an interstitial N2 molecule in a-GaZnO with Ga:Zn = 1:5 was studied in DD-PBE0 (remark: a learned potential made the glass; not checked against measurements; a lower hop is often missed; one hop doesn't show how mobile it is), where its standard deviation over sites beside voids of the lowest single-hop barrier (charge 0, N2 moves to another place) equals 0.54 eV.